DFT results

compound & space group & theory & maximum local moment m$_{max}$ [μ_B] & saturation magnetization [T] \\
\hline
Mo2O3 & Pbcn & r²SCANh & 0.92 & 0.00 \\